Relaxed structures from a DFT study of these cases:
- Mo(CO)6 adsorbed on a full inhibitor layer of octylphosphonic acid (bound by OctPO3H2 + OH* → PC8H18O3* + H2O; 4.1 per nm²) on amorphous SiO2 with 4.1 OH per nm²
- the reaction [C8H18O3P]* + Mo(CO)6 → [C8H18O3P]Mo(CO)5* + CO at a full inhibitor layer of octylphosphonic acid (bound by OctPO3H2 + OH* → PC8H18O3* + H2O; 4.1 per nm²) on amorphous SiO2 with 4.1 OH per nm²
- the reaction Mo(CO)6 → Mo(CO)5* + CO at a full inhibitor layer of octylphosphonic acid (bound by OctPO3H2 + OH* → PC8H18O3* + H2O; 4.1 per nm²) on amorphous SiO2 with 4.1 OH per nm²
- Mo(CO)6 adsorbed on a full inhibitor layer of octylphosphonic acid (bound by OctPO3H2 + OH* → PC8H18O3* + H2O; 4.1 per nm²), less one molecule per cell, on amorphous SiO2 with 4.1 OH per nm²
- the reaction [C8H18O3P]* + Mo(CO)6 → [C8H18O3P]Mo(CO)5* + CO at a full inhibitor layer of octylphosphonic acid (bound by OctPO3H2 + OH* → PC8H18O3* + H2O; 4.1 per nm²), less one molecule per cell, on amorphous SiO2 with 4.1 OH per nm²
- the reaction Mo(CO)6 → Mo(CO)5* + CO at a full inhibitor layer of octylphosphonic acid (bound by OctPO3H2 + OH* → PC8H18O3* + H2O; 4.1 per nm²), less one molecule per cell, on amorphous SiO2 with 4.1 OH per nm²

They can include metastable forms and reference structures, such as a clean host or a free molecule. Learned potentials proposed many of the starting structures, and made any amorphous part.

A slab (C46H97MoO76P5Si29), relaxed in r2SCAN+rVV10 with the first 34 atoms held:
254
Lattice="12.0481 0 0 -0.1842 12.0409 0 0 0 40" pbc="T T F"
H 6.495 8.504 6
H 1.397 2.37 6.221
H 5.891 4.253 6.189
H 11.44 11.547 6.236
O 0.269 11.591 6.618
O 0.771 2.226 6.933
O 8.161 3.645 7.092
H 10.633 4.226 7.212
Si 6.606 3.958 7.436
Si 6.571 8.685 7.449
Si 0.771 0.764 7.654
O 7.192 10.182 7.744
H 2.94 4.14 7.884
Si 9.444 3.98 8.027
O 5.941 2.668 8.148
O 7.549 7.546 8.092
O 5.076 8.57 8.086
O 2.237 0.405 8.21
O 6.488 5.182 8.481
O 9.145 0.083 8.704
O 11.695 0.874 8.784
O 9.067 5.368 8.81
O 3.884 10.753 8.875
O 9.703 2.679 8.951
Si 7.654 6.183 8.968
Si 7.948 10.878 9.001
Si 3.326 0.06 9.347
Si 10.2 1.178 9.301
Si 4.285 9.267 9.312
O 8.806 9.659 9.647
O 2.968 8.441 9.835
O 6.863 11.426 10.101
O 5.329 9.28 10.562
O 2.308 11.819 10.685
Si 3.007 4.279 9.324
O 3.005 5.88 9.446
O 4.476 1.164 9.662
Si 5.37 2.519 9.682
O 4.379 3.75 9.987
O 1.794 3.565 10.127
Si 2.823 7.011 10.545
O 7.362 6.412 10.556
O 10.304 1.077 10.907
O 6.503 2.649 10.86
O 1.374 6.792 11.228
Si 9.209 9.472 11.205
O 10.707 9.987 11.429
O 11.727 3.228 11.539
Si 1.294 3.279 11.648
O 4.108 7.002 11.577
O 9.011 7.974 11.733
Si 7.114 11.476 11.702
O 9.03 3.17 11.755
Si 10.433 2.343 11.926
Si 4.948 8.399 11.89
Si 7.684 7.073 12.01
Si 1.986 0.276 12.131
O 7.853 0.873 12.124
Si 7.594 2.468 12.062
O 8.209 10.378 12.087
O 1.971 1.905 12.2
O 0.297 11.816 12.324
O 6.365 7.952 12.464
O 1.694 4.566 12.583
Si 1.111 6.082 12.669
O 5.848 11.17 12.675
O 3.913 9.18 12.849
Si 11.396 10.6 12.754
H 4.587 5.879 12.94
O 11.626 6.073 13.196
O 2.699 11.536 13.237
O 7.958 6.14 13.27
O 0.193 9.347 13.338
O 10.672 1.836 13.426
O 4.849 5.115 13.49
O 7.244 2.847 13.615
O 1.857 7.126 13.685
O 10.298 11.229 13.767
Si 3.279 10.202 13.935
Si 1.041 8.401 14.335
Si 5.853 11.315 14.297
Si 10.314 0.664 14.489
O 6.145 0.795 14.716
Si 11.242 6.281 14.779
O 7.543 8.106 14.81
O 8.753 0.924 14.871
Si 7.4 1.807 14.875
Si 8.037 6.474 14.946
O 2.215 9.396 14.872
O 7.137 10.511 14.942
O 4.517 10.648 14.872
P 5.215 5.234 15
O 9.678 6.334 14.99
H 4.02 7.307 15.105
O 2.664 1.561 15.167
O 6.732 5.411 15.212
O -0.058 7.668 15.293
H 9.809 10.088 15.529
O 4.788 3.879 15.562
O 11.915 5.054 15.602
O 11.284 0.599 15.747
C 4.363 6.576 15.844
P 7.63 9.306 15.777
H 11.72 1.422 16.112
H 2.391 5.717 16.056
C 2.97 1.232 16.215
H 9.711 8.499 16.238
O 7.256 2.503 16.328
C 9.306 9.511 16.308
O 10.038 3.593 16.443
O 0.383 2.777 16.548
H 5.116 7.053 16.475
H 5.054 3.697 16.569
P 11.534 3.943 16.691
C 3.187 6.082 16.71
O 8.085 6.734 16.712
O 6.724 9.166 17.028
H 5.776 9.431 17.01
H 9.373 4.051 17.101
H 2.486 8.087 17.081
H 3.508 5.223 17.303
O 4.157 9.767 17.374
O 5.663 0.929 17.583
C 2.654 7.169 17.648
C 3.731 10.817 17.62
P 6.454 2.199 17.69
H 11.749 9.985 17.701
C 9.586 10.057 17.713
H 9.612 11.15 17.701
O 5.562 3.431 17.878
P 7.839 5.977 18.039
H 1.669 6.86 18.011
H 10.978 8.435 17.974
Mo 3.455 0.64 18.139
O 8.57 4.674 18.106
H 6.015 4.815 18.174
H 11.138 5.718 18.23
O 6.299 5.791 18.248
C 10.918 9.503 18.226
C 11.732 4.797 18.25
H 0.739 5.09 18.267
H 8.787 9.756 18.395
C 1.55 0.358 18.469
H 8.683 2.021 18.488
H 4.568 7.679 18.537
O 0.418 0.281 18.696
C 3.009 2.523 18.821
C 3.544 7.465 18.857
C 7.705 2.051 18.976
H 9.294 7.498 19.133
O 2.586 3.492 19.261
H 3.18 8.38 19.338
H 7.446 11.959 19.307
H 11.921 2.999 19.426
C 8.312 7.078 19.362
H 7.596 7.907 19.371
H 10.343 3.773 19.547
C 11.418 3.969 19.495
H 3.985 5.439 19.457
H 7.691 2.978 19.553
C 11.069 9.655 19.73
H 0.466 8.051 19.813
C 7.518 0.839 19.888
C 3.592 6.359 19.895
H 1.156 9.649 20.04
H 11.031 10.714 19.998
C 3.79 0.06 20.057
H 2.572 6.127 20.225
H 10.201 9.191 20.211
H 6.501 0.82 20.291
C 0.29 9.024 20.294
H 9.531 0.996 20.626
C 11.888 4.696 20.749
H 0.918 4.867 20.669
H 9.174 5.65 20.718
C 8.346 6.366 20.719
H 11.427 5.693 20.796
H 5.47 6.909 20.778
H 7.432 5.779 20.863
C 8.522 0.863 21.034
C 4.439 6.725 21.104
O 3.698 11.732 21.142
H 8.633 10.795 21.281
H 4.083 7.668 21.533
H 9.257 8.109 21.587
H 8.33 1.743 21.663
H 4.889 4.733 21.782
C 0.215 8.827 21.804
H 11.967 2.913 21.937
C 8.513 7.356 21.867
C 8.288 11.642 21.888
C 11.608 3.943 22.04
H 1.754 7.346 22.023
H 7.576 7.907 22.015
H 11.458 8.115 22.031
H 10.966 11.578 22.047
H 10.524 3.874 22.209
C 4.426 5.645 22.179
H 2.324 9 22.163
H 7.247 11.425 22.153
H -0.078 9.769 22.28
H 3.385 5.379 22.4
C 1.503 8.328 22.44
H 10.812 1.144 22.638
C 10.764 0.086 22.914
H 9.883 6.155 22.998
H 1.278 11.541 22.987
H 1.322 4.564 23.073
C 0.239 4.592 23.239
C 8.959 6.718 23.175
C 9.13 11.721 23.161
H -0.028 5.656 23.28
H 6.154 6.377 23.259
H 1.219 1.177 23.455
H 8.22 5.983 23.515
C 5.124 6.075 23.46
H 9.112 10.743 23.655
C 1.092 0.143 23.79
H 8.854 0.386 23.863
H 4.617 6.933 23.91
H 9.995 8.438 23.928
C 1.406 8.237 23.957
C 11.496 11.883 24.105
H 5.148 5.274 24.202
H 0.561 7.611 24.259
C 9.206 7.752 24.265
H 2.308 7.809 24.398
H 8.307 8.365 24.393
H 1.255 9.226 24.397
H 11.396 10.838 24.427
H 0.132 2.867 24.516
C 11.948 3.937 24.571
H 10.866 4.005 24.734
H 1.552 12.035 24.658
H 2.572 4.967 24.858
H 11.344 0.449 24.954
H 10.362 6.355 25.408
H 2.436 3.351 25.553
C 9.617 7.135 25.597
C 2.151 4.398 25.69
C 0.635 4.546 25.764
H 0.381 5.609 25.845
H 8.753 6.629 26.044
H 9.017 9.896 26.07
H 11.117 8.56 26.171
H 2.627 4.758 26.603
C 10.195 8.141 26.59
H 0.27 4.075 26.682
C 9.24 9.276 26.94
H 8.292 8.887 27.322
H 10.486 7.613 27.503
H 9.665 9.928 27.705
O 9.265 7.238 32.822
C 9.78 7.991 33.481

A slab (C45H97MoO75P5Si29), relaxed in r2SCAN+rVV10 with the first 34 atoms held:
252
Lattice="12.0481 0 0 -0.1842 12.0409 0 0 0 40" pbc="T T F"
H 6.495 8.504 6
H 1.397 2.37 6.221
H 5.891 4.253 6.189
H 11.44 11.547 6.236
O 0.269 11.591 6.618
O 0.771 2.226 6.933
O 8.161 3.645 7.092
H 10.633 4.226 7.212
Si 6.606 3.958 7.436
Si 6.571 8.685 7.449
Si 0.771 0.764 7.654
O 7.192 10.182 7.744
H 2.94 4.14 7.884
Si 9.444 3.98 8.027
O 5.941 2.668 8.148
O 7.549 7.546 8.092
O 5.076 8.57 8.086
O 2.237 0.405 8.21
O 6.488 5.182 8.481
O 9.145 0.083 8.704
O 11.695 0.874 8.784
O 9.067 5.368 8.81
O 3.884 10.753 8.875
O 9.703 2.679 8.951
Si 7.654 6.183 8.968
Si 7.948 10.878 9.001
Si 3.326 0.06 9.346
Si 10.2 1.178 9.301
Si 4.285 9.267 9.312
O 8.806 9.659 9.647
O 2.968 8.441 9.835
O 6.863 11.426 10.101
O 5.329 9.28 10.562
O 2.308 11.819 10.685
Si 3.007 4.279 9.324
O 3.007 5.88 9.446
O 4.476 1.164 9.662
Si 5.37 2.519 9.681
O 4.38 3.749 9.987
O 1.795 3.565 10.128
Si 2.825 7.011 10.546
O 7.362 6.412 10.556
O 10.304 1.075 10.906
O 6.504 2.649 10.858
O 1.376 6.793 11.229
Si 9.209 9.472 11.205
O 10.707 9.986 11.43
O 11.727 3.226 11.537
Si 1.294 3.278 11.648
O 4.109 7.002 11.578
O 9.01 7.974 11.733
Si 7.114 11.476 11.702
O 9.032 3.17 11.754
Si 10.434 2.341 11.926
Si 4.948 8.399 11.89
Si 7.683 7.073 12.009
Si 1.985 0.276 12.131
O 7.854 0.874 12.123
Si 7.596 2.469 12.059
O 8.208 10.378 12.088
O 1.971 1.904 12.201
O 0.296 11.816 12.323
O 6.365 7.952 12.464
O 1.691 4.566 12.584
Si 1.111 6.084 12.668
O 5.847 11.174 12.675
Si 11.397 10.599 12.754
O 3.916 9.179 12.852
H 4.577 5.886 12.973
O 11.623 6.082 13.189
O 2.696 11.533 13.238
O 7.957 6.14 13.271
O 0.197 9.348 13.339
O 10.674 1.834 13.426
O 4.808 5.119 13.531
O 7.244 2.85 13.611
O 1.858 7.124 13.689
O 10.3 11.227 13.769
Si 3.279 10.201 13.937
Si 1.042 8.4 14.337
Si 5.851 11.321 14.297
Si 10.314 0.662 14.489
O 6.144 0.801 14.716
Si 11.241 6.283 14.773
O 7.55 8.113 14.805
O 8.752 0.923 14.868
Si 7.403 1.81 14.871
Si 8.036 6.479 14.945
O 2.217 9.393 14.876
O 7.136 10.517 14.941
O 4.516 10.653 14.873
P 5.207 5.245 15.033
O 9.677 6.331 14.99
O 2.685 1.559 15.168
O 6.727 5.421 15.213
H 4.002 7.31 15.152
O -0.06 7.668 15.293
H 9.812 10.074 15.526
O 4.789 3.89 15.603
O 11.92 5.049 15.583
O 11.281 0.599 15.75
P 7.627 9.311 15.774
C 4.367 6.587 15.888
H 11.725 1.422 16.106
H 2.414 5.699 16.144
C 2.99 1.243 16.221
O 7.263 2.514 16.321
H 9.698 8.502 16.271
C 9.299 9.517 16.314
O 10.049 3.587 16.438
O 0.396 2.774 16.529
H 5.13 7.072 16.501
H 5.071 3.706 16.602
P 11.546 3.94 16.675
O 8.082 6.744 16.708
C 3.215 6.085 16.781
O 6.713 9.166 17.02
H 5.769 9.445 17.001
H 9.39 4.053 17.094
H 2.479 8.079 17.143
H 3.562 5.239 17.377
O 4.143 9.786 17.375
O 5.687 0.931 17.588
C 3.73 10.838 17.633
P 6.486 2.197 17.694
C 2.678 7.171 17.717
C 9.573 10.093 17.709
H 11.737 10.08 17.702
H 9.576 11.186 17.679
O 5.603 3.429 17.91
P 7.858 5.989 18.04
H 11.008 8.509 17.97
Mo 3.474 0.668 18.148
O 8.602 4.693 18.103
H 1.707 6.846 18.102
H 6.047 4.811 18.199
C 11.755 4.801 18.228
H 0.761 5.095 18.233
H 11.159 5.721 18.208
C 10.918 9.574 18.225
O 6.322 5.792 18.266
H 8.721 1.91 18.434
H 8.782 9.786 18.398
C 1.571 0.407 18.496
H 4.598 7.719 18.569
O 0.44 0.344 18.737
C 3.05 2.566 18.803
C 7.763 2.029 18.95
C 3.581 7.5 18.908
H 9.321 7.516 19.117
O 2.642 3.553 19.218
H 11.961 3.014 19.416
C 8.338 7.098 19.353
H 7.623 7.928 19.36
H 3.213 8.421 19.373
H 7.395 11.962 19.389
H 7.828 2.981 19.478
H 10.381 3.78 19.543
C 11.454 3.981 19.482
H 4.072 5.5 19.566
C 11.062 9.725 19.73
H 0.499 8.158 19.798
C 7.527 0.875 19.924
C 3.657 6.423 19.976
H 11 10.782 20.003
C 3.817 0.101 20.07
H 1.146 9.768 20.06
H 10.202 9.24 20.205
H 6.518 0.932 20.343
H 2.644 6.178 20.318
C 0.295 9.117 20.295
H 9.557 0.978 20.625
H 0.96 4.894 20.636
C 11.93 4.722 20.725
H 9.198 5.671 20.711
C 8.376 6.394 20.712
H 11.467 5.718 20.766
H 5.526 7.044 20.836
H 7.459 5.814 20.864
C 8.55 0.902 21.054
C 4.497 6.857 21.169
O 3.729 11.783 21.159
H 8.591 10.837 21.385
H 4.124 7.815 21.548
H 8.404 1.814 21.648
H 9.31 8.129 21.569
C 0.213 8.888 21.801
H -0.035 2.946 21.925
C 8.557 7.387 21.854
C 11.66 3.98 22.024
H 4.987 4.916 21.959
H 1.787 7.445 22.012
H 7.627 7.952 21.999
H 11.476 8.149 22.007
C 8.281 11.72 21.959
H 10.953 11.597 22.082
H 10.578 3.916 22.204
H 2.315 9.111 22.18
H 7.236 11.549 22.242
C 4.499 5.837 22.3
H -0.113 9.811 22.293
C 1.509 8.415 22.44
H 3.463 5.561 22.528
H 10.848 1.189 22.625
C 10.779 0.142 22.937
H 1.386 4.592 23.041
H 9.929 6.199 22.994
H 1.283 11.568 22.975
C 0.305 4.632 23.213
H 0.047 5.699 23.247
C 8.997 6.752 23.164
C 9.14 11.822 23.219
H 1.257 1.214 23.419
H 6.2 6.669 23.356
H 8.262 6.009 23.496
C 5.175 6.355 23.562
H 9.104 10.864 23.749
C 1.121 0.189 23.773
H 8.892 0.524 23.901
H 9.977 8.508 23.91
H 4.644 7.225 23.956
C 1.4 8.302 23.955
C 11.527 11.956 24.12
H 0.557 7.666 24.241
H 5.208 5.599 24.348
C 9.224 7.787 24.258
H 2.301 7.874 24.398
H 8.302 8.361 24.408
H 1.237 9.283 24.407
H 0.177 2.914 24.499
H 11.418 10.921 24.469
H 1.779 0.045 24.632
C -0.036 3.989 24.551
H 10.933 4.077 24.722
H 2.661 4.957 24.822
H 11.397 0.548 24.958
H 10.484 6.455 25.365
H 2.488 3.349 25.526
C 9.688 7.179 25.575
C 2.23 4.403 25.658
C 0.718 4.588 25.737
H 0.489 5.657 25.814
H 8.866 6.605 26.021
H 8.886 9.876 26.123
H 11.084 8.702 26.157
H 2.719 4.756 26.568
C 10.204 8.205 26.581
H 0.346 4.13 26.659
C 9.17 9.253 26.974
H 8.261 8.783 27.357
H 10.551 7.681 27.477
H 9.555 9.917 27.75
